DFT results

With SCAN, we obtain for CdS (Pmmn) a calculated Eg (direct) of 1.529 eV. When CdS (wurtzite, P63mc) is measured, the band gap is 2.5 eV (bulk).